First-principles data

formula & space group & method & largest atomic moment [μB] & magnetisation [T] & size of the spin polarisation at Fermi level [%] & lead of parallel spins over the best other order [meV per magnetic atom] \\
\hline
TiMnCoPd & F-43m & r2SCAN & 3.93 & 1.20 & 21 & 72 \\